{"compound": "Ag₂KSe₂", "space_group": "I4/mmm", "method": "r²SCAN", "cell volume per atom [Å³ per atom]": 25}